First-principles data

Crystal & Symmetry & Case & Functional & Remark & Isotropic hyperfine coupling constant of ¹⁷⁷Hf [MHz] & ¹⁷⁷Hf anisotropic hyperfine parameter b (A∥ = a + 2b) [MHz] \\
\hline
monoclinic HfO2 & P21/c & Sr on Hf's site next to W on Hf's site, charge -1, spin 1/2, about C1 symmetry, nucleus: Hf with 7 O at 2.04 to 2.22 Å, 3.39 Å from the atom with the most spin & r²SCAN on HSE06 geometries & hardly checked against measurements for such a metal; the isotropic part lacks core polarization & 21.6 & 0.56 \\